DFT results

According to r2SCAN+rVV10, AgCdInS₃ (space group Cm) has a total magnetic moment per atom of 0.00 μB per atom.
At the DFT-r2SCAN level, CoNi₄₇Ge₁₆ (space group I4/mmm) shows a total magnetic moment per atom of 0.00 μB per atom.
According to r2SCAN+rVV10, Zr4NbTe4 (space group I4/m) has a total magnetic moment per atom of 0.00 μB per atom.
At the DFT-r2SCAN level, La₃SbO₃ (space group C2/m) shows a total magnetic moment per atom of 0.00 μB per atom.
According to DFT-HSE06, Pr₃BiO₆ (space group Ia3̄) (remark: 4f moments left out) has a total magnetic moment per atom of 0.00 μB per atom.
At the r2SCAN+U level, double perovskite barium manganese tungstate shows a total magnetic moment per atom of 0.00 μB per atom.
According to r2SCAN+rVV10, Ba₂LuBiO₆ (space group R3̄) has a total magnetic moment per atom of 0.00 μB per atom.
At the rev-vdW-DF2 level, BiGeTe₃ (space group P3̄1m) shows a total magnetic moment per atom of 0.00 μB per atom.
According to DFT-r2SCAN, ZrAu₄ (space group Pnma) has a total magnetic moment per atom of 0.00 μB per atom.
At the r2SCAN+rVV10 level, I-copper tungsten sulfide shows a total magnetic moment per atom of 0.00 μB per atom.
At the r2SCAN+rVV10 level, Nb₅Be₂Sb (space group I4/mcm) shows a total magnetic moment per atom of 0.00 μB per atom.
At the DFT-r2SCAN level, Pd16N (space group Im-3m) (remark: the magnetic order is undecided) shows a total magnetic moment per atom of 0.16 μB per atom.
At the DFT-r2SCAN level, La₂Si₃O₉ (space group P1̄) shows a total magnetic moment per atom of 0.00 μB per atom.
According to DFT-r2SCAN, Y₄Se₃ (space group Cmmm) has a total magnetic moment per atom of 0.00 μB per atom.
At the r2SCAN+rVV10 level, Zr3Sb (space group Cmcm) shows a total magnetic moment per atom of 0.00 μB per atom.
At the r2SCAN+U+rVV10 level, rubidium tetrachloroferrate(III) (space group Pnma) shows a total magnetic moment per atom of 0.00 μB per atom.
According to r2SCAN+rVV10, Ag8CoSn3Te4S8 (space group Fmm2) has a total magnetic moment per atom of 0.13 μB per atom.
According to r2SCAN+rVV10, CaRhCu (space group Imma) has a total magnetic moment per atom of 0.00 μB per atom.
At the DFT-PBEsol level, Hf4NiGa (space group P4/mcc) shows a total magnetic moment per atom of 0.00 μB per atom.
According to DFT-r2SCAN, Zn₃Al₂SeS₅ (space group R3) has a total magnetic moment per atom of 0.00 μB per atom.
According to r2SCAN+rVV10, Ga₁₅HfSe₄₀ (space group P1) (remark: the magnetic order is undecided) has a total magnetic moment per atom of 0.02 μB per atom.
According to DFT-HSE06, LiNbO2 (space group P63/mmc) has a total magnetic moment per atom of 0.00 μB per atom.
At the DFT-r2SCAN level, Ca₃La₂Ag₃SbF₁₈ (space group P3) shows a total magnetic moment per atom of 0.00 μB per atom.
According to DFT-HSE06, LiBiO3 (space group Pccn) has a total magnetic moment per atom of 0.00 μB per atom.
According to DFT-r2SCAN, ilmenite-type zinc metagermanate (space group R3̄) has a total magnetic moment per atom of 0.00 μB per atom.
At the DFT-r2SCAN level, Sc₁₆InGe₇Se₃₂ (space group P4̄3m) shows a total magnetic moment per atom of 0.00 μB per atom.
At the DFT-r2SCAN level, Ca₃Sc(BO₃)₃ (space group R3̄) shows a total magnetic moment per atom of 0.00 μB per atom.
At the DFT-r2SCAN level, Mn3Fe4 (space group I4/mmm) (remark: the magnetic order is undecided) shows a total magnetic moment per atom of 0.54 μB per atom.
According to DFT-r2SCAN, Na₈TbPaMo₈O₃₂ (space group I4̄) (remark: 4f moments left out) has a total magnetic moment per atom of 0.00 μB per atom.
At the r2SCAN+rVV10 level, Ag₂BeSiTe₄ (space group I4̄2m) shows a total magnetic moment per atom of 0.00 μB per atom.
According to DFT-r2SCAN, Ta₃MnRu₄ (space group P4/mmm) has a total magnetic moment per atom of 0.62 μB per atom.
At the DFT-r2SCAN level, perovskite calcium ruthenium trioxide shows a total magnetic moment per atom of 0.40 μB per atom.